Simulation summary

amorphous InGaZnO4, Ga atom (bonded to 4 O; 3.33 Å from the defect) at interstitial H (charge -1; as H on metal; nearest metals Zn at 1.6 Å, Ga at 1.7 Å, Zn at 3.0 Å, Zn at 3.2 Å and Ga at 3.3 Å) by r²SCAN (remark: not checked against measurements; a learned potential made the glass; usually not the lowest form at this charge; without the cell's charged background, about 0.2 eV higher per unit of positive charge; with the core hole its sign may differ) → initial-state Ga 1s core-level shift (CLS) from the mean Ga binding energy in the defect-free film -0.08 eV, initial-state contribution to the Ga 1s binding energy shift, referenced to the same atom with no defect present 0.04 eV
reaction MoH2Cp2* → MoH2(cyclo[CCHCHCHCH])(Cp)* + H* on Mo(110) precovered with 11.4 H per nm², 1.75 nm² cell by harmonic transition-state theory on rev-vdW-DF2 (remark: this method missed its lab check on clean surfaces' barriers; an adsorbed state may be short-lived; the barrier may be far too high, as the path may not begin at the reactant's lowest pose; may be too fast, as any rise to the separated fragments isn't counted) → log₁₀ of the forward rate constant k_f (s⁻¹) at 200 °C 4.1, log₁₀ of the forward rate constant k_f (s⁻¹) at 300 °C 5.7, log₁₀ of the forward rate constant k_f (s⁻¹) at 400 °C 6.8
bare Ru(0001) surface, C atom (bonded to 3 H and C) of intact adsorbed EtOH, coverage 0.99 per nm² by RPBE ΔSCF on r²SCAN+rVV10 geometries → binding energy of the C 1s photoemission line (zero at the Fermi level, calibrated using one measured line) 284.67 eV
monoclinic HfO2 in P21/c, interstitial Ag, net spin 0 μB at charge +1 and 1 μB at charge 0 by HSE06 + one-dimensional multiphonon theory (remark: one charge is never the lowest (negative U); from an extrapolated curve; near or past the s-wave limit, so it only shows fast capture; such values missed their lab check badly, and real capture can be far faster) → direct nonradiative multiphonon electron capture cross section at T = 300 K, initial charge state +1 7.5e-13 cm², direct nonradiative multiphonon electron capture cross section at T = 150 K, initial charge state +1 1.7e-12 cm², direct nonradiative multiphonon electron capture cross section at T = 450 K, initial charge state +1 4.5e-13 cm², electron trapping coefficient at 300 K via direct multiphonon emission, trap charge state +1 prior to capture 7e-06 cm³/s, local Arrhenius activation energy of the electron-capture cross-section σ_n at about 300 K, trap charge +1 before capture -0.03 eV
α-cristobalite SiO2(101) with 4.9 single silanols per nm², band of the Si-O stretch of O bonded to Hf and Si (mixed with the symmetric Hf-O stretch of O bonded to Hf and Si; the higher in wavenumber of 2 such; one mode per cell) at the reacting site after the step Hf-O-H* + SiCl4 → Hf-O-SiCl3* + HCl (earlier: HfCl4 binds at O-H and loses Cl as HCl, then H2O replaces the grafted group's Cl with OH, releasing HCl (three times)), 1.6 nm² cell by rev-vdW-DF2 (remark: the product may have lower forms) → ⟨d⟩ of the stretching bonds 1.621 Å
gas-phase dissociative electron attachment e⁻ + CH2=CF → CF + CH2⁻, parent molecule: 1-fluorovinyl radical by PBE0-D3(BJ)//ωB97X-D3(BJ) (remark: not checked against measurements) → minimum energy thermochemically required for the reaction at 0 K 4.92 eV
amorphous oxide with a metal composition of In:Ga:Zn = 1:1:2, Zn atom (neighbours O at 1.99, 2.08, 2.13 and 2.23 Å; H at 1.74 Å; nearest metal In at 3.02 Å; 1.74 Å from the defect) at an O vacancy holding one H (charge 0; as H on metal; the missing O was bonded to 1 In and 3 Zn; nearest metals Zn at 1.7 Å, In at 1.9 Å, Zn at 2.1 Å, Zn at 2.6 Å and Zn at 3.5 Å) by r²SCAN (remark: a learned potential made the glass; it may ionize in a larger cell; this form is never the stable one in HSE06) → s-orbital spin population in the atom's PAW sphere 0.015 electrons, α minus β p-electron population in the atom's PAW sphere 0.012 electrons, d-orbital spin population in the atom's PAW sphere 0.005 electrons